Computed values

KCuO [I4/mmm] by r2SCAN+rVV10 → depth of the hole polaron level 0.48 eV, stabilisation energy of the self-trapped hole relative to the delocalised hole 0.168 eV
Ag16Cu8NiO4(PO4)7 [P1] by r²SCAN → ΔEf -1.15 eV/atom
NpO2F2 [R-3m] by r2SCAN+rVV10 (remark: the magnetic order is undecided) → largest atom-resolved magnetic moment 0.75 Bohr magnetons, saturation magnetic polarisation Js 0.00 T
ordered Ta0.5Nb0.5WB2 [Pmm2] by r²SCAN → crystal density 13.18 g/cc, energy above the lowest-energy combination of other phases 0 meV atom⁻¹, cohesive energy 7.50 eV/atom, density of states at the Fermi level 0.34 per eV per atom
C12TeF10 [P2_1] by r²SCAN → incompressibility 6 GPa
HfZn4(110) slab [I4/m], slab: large by the study of adsorption in BEEF-vdW (on RPBE's structures) → BEEF-vdW ensemble uncertainty in the H adsorption energy 0.07 eV, BEEF-vdW ensemble uncertainty in the N adsorption energy 0.45 eV, spread of the difference between the H* and N* binding energies across the BEEF-vdW ensemble 0.42 eV
GdScO3 [Pnma] by r2SCAN+rVV10 → ΔEf -3.87 eV/atom
Ce3Ag4Sn4 [Immm] by r²SCAN → crystal density 8.07 g/cc, energy above the lowest-energy combination of other phases -30 meV atom⁻¹, cohesive energy 3.89 eV/atom, density of states at the Fermi level 0.32 per eV per atom
La3U2O10 [C2/m] by HSE → mean atomic volume 14.0 Å³/atom
TiMnSi2(010) slab [Pbam] by r²SCAN → surface formation energy 2.07 J/m²
ZnSiSb2 [I-42d] by r2SCAN+rVV10 → mean atomic volume 27.1 Å³/atom
CaNi6Zn6(110) slab [Immm], NSP calculation by r²SCAN → surface formation energy 1.53 J/m²
Rh4SiAs3(011) slab [Pm] by r²SCAN → surface formation energy 1.08 J/m²
LiCd2GaS4 [I-42m] by r²SCAN → magnetization M 0.00 μB/atom
LuWO4 [P2/c] by r2SCAN+rVV10 → largest atom-resolved magnetic moment 0.35 Bohr magnetons, saturation magnetic polarisation Js 0.00 T, energy by which FM order is favored over the best competing order -9 meV per magnetic atom
GaAl2P3 [Cc] by r2SCAN+rVV10 → magnetization M 0.00 μB/atom
Pd2Au5Zn(201) slab [Pbam] by r²SCAN (remark: on (201), with the saddle 0.18 eV below the gas) → r2SCAN activation energy for H2S dissociation from the gas phase 0.00 eV
HfGeTe3 [Pnma], (001) surface by the study of adsorption in HSE06+D4 (starting from r2SCAN+rVV10's structures) → CO adsorption energy (HSE06+D4) -0.20 eV
La2Th2C3 [R-3m], compare: elements by GGA-PBEsol → GGA-PBEsol atomic volume 22.35 Å³/atom, E_f (PBEsol) -0.213 eV/atom
Ta2TeSe2 [P2_1/m] by r2SCAN+rVV10 → incompressibility 81 GPa
ZrMnGe [Pnma] by r²SCAN → mean atomic volume 17.1 Å³/atom
wurtzite InN [P63mc], interstitial Ca by r²SCAN → Eb of one added Ca atom -1.63 eV, voltage on addition of one Ca atom -0.81 V, partial atomic volume of a single added Ca atom 22.8 Å3, difference in total cell magnetic moment (with minus without one interstitial Ca atom) 0.00 Bohr magnetons
CdZnSi2P4 [I-4], Ag on Cd's site by the study of a defect (r2SCAN, along one configuration coordinate) → Huang-Rhys factor of the defect 3.3, acceptor-related photoluminescence bandwidth (room temperature) 0.21 eV
Ag2HgSnTe2Se2 [C2] by r2SCAN+rVV10 → crystal density 6.53 g/cc, energy above the lowest-energy combination of other phases 39 meV atom⁻¹, cohesive energy 2.82 eV/atom